Calculated properties

| Crystal | Space group | Functional | Result |
|---|---|---|---|
| tetragonal Ra2CoF6 (radium cobalt fluoride) | I4/mmm, No. 139 | r2SCAN+U | maximum integrated spin magnetization within an atomic sphere 2.59 μB |
| monoclinic intermetallic Fe3Al4 | C2/m, No. 12 | r²SCAN | maximum integrated spin magnetization within an atomic sphere 2.41 μB |
| tetragonal Ti2MnPtC (titanium manganese platinum carbide) | P4/mmm, No. 123 | r²SCAN | maximum integrated spin magnetization within an atomic sphere 2.90 μB |
| tetragonal La2MnPt7P3 (lanthanum manganese platinum phosphide) | I-4m2, No. 119 | r²SCAN | maximum integrated spin magnetization within an atomic sphere 4.33 μB |
| tetragonal intermetallic YMg | P4/nmm, No. 129 | r²SCAN | maximum integrated spin magnetization within an atomic sphere 0.16 μB |
| monoclinic intermetallic Ca3Fe2Ni4 | C2/m, No. 12 | r²SCAN | maximum integrated spin magnetization within an atomic sphere 2.93 μB |
| cubic BaCu4F12 (barium copper fluoride) | Im-3m, No. 229 | r²SCAN | maximum integrated spin magnetization within an atomic sphere 0.93 μB; mean spin-splitting energy over the uppermost 1 eV of the occupied bands 0.009 eV; average spin splitting in the lowest 1 eV of unoccupied states 0.015 eV; largest transport spin polarization 7 %; energy of the lowest competing magnetic order relative to the lowest altermagnetic order 21 meV per magnetic atom |
| RbAgCo2Cl6 | C2/c | r2SCAN+U+rVV10 | maximum integrated spin magnetization within an atomic sphere 2.56 μB; energy of the lowest competing magnetic order relative to the lowest altermagnetic order -0.2 meV per magnetic atom |